Crystal & System & Functional & Remark & Result \\
\hline
reaction dmpd* + O* → CH3C(CH)CHC(CH2)CH3* + OH* on Ru(10-15) & dmpd: 2,4-dimethylpentadienyl & rev-vdW-DF2 & this method missed its lab check & activation energy relative to the separately adsorbed reactants 1.91 eV \\
reaction Rh(cod)(Cp)* + O* → Rh(cyclo[CH2CH2CHCHCH2CHCHCH])(Cp)* + OH* on Rh(111) precovered with 7.6 O per nm² & 1.57 nm² cell, cod: 1,5-cyclooctadiene & optB88-vdW//rev-vdW-DF2 & the same calculation in rev-vdW-DF2 missed its lab check on clean surfaces' barriers; the layer rearranges into a higher form than its reference, and a lower one may exist; the search may have missed a lower arrangement of the layer & activation energy relative to the separately adsorbed reactants 0.77 eV \\
the reaction HCOOH* + F* → HCOO* + HF* on Ir(111) precovered with 11.6 F per nm² & 1.03 nm² cell & rev-vdW-DF2 & this method missed its lab check on clean surfaces' barriers; only an estimate, as no saddle converged & activation energy relative to the separately adsorbed reactants 0.59 eV; ΔE$_a$,app (covered − clean), with gas-phase reference states -0.09 eV \\
elementary step HI(ads) + Cl(ads) → HCl(ads) + I(ads) on Mo(110) & - & rev-vdW-DF2 & this method missed its lab check & activation energy relative to the separately adsorbed reactants 0.21 eV \\
the reaction ScCp2Cl* + H* → ScCpCl* + CpH* on Al/Sc-terminated Al3Sc(111) & - & RPBE//rev-vdW-DF2 & DFT didn't follow the whole path; an earlier saddle may be higher & activation energy relative to the separately adsorbed reactants 1.19 eV \\
the reaction Al(CH3)2ClI* + TaI4* → Ta(CH3)I4* + Al(CH3)ClI* on Al-terminated Al3Ta(110) & - & r2SCAN+rVV10//rev-vdW-DF2 & the same calculation in rev-vdW-DF2 missed its lab check; only an estimate, as no saddle converged & activation energy relative to the separately adsorbed reactants 1.93 eV \\
the reaction TiCpCl3* + SiCl3* → TiCpCl2* + SiCl4* on Si-terminated C54-TiSi2(111) & - & RPBE//rev-vdW-DF2 & DFT didn't follow the whole path; further bonds break past the saddle & activation energy relative to the separately adsorbed reactants 1.38 eV \\
reaction of adsorbed MoCl$_2$ with adsorbed H to form adsorbed MoCl and adsorbed HCl on the Si-terminated (112) surface of MoSi$_2$ in the tetragonal structure & - & optB88-vdW//rev-vdW-DF2 & the same calculation in rev-vdW-DF2 missed its lab check & activation energy relative to the separately adsorbed reactants 1.74 eV \\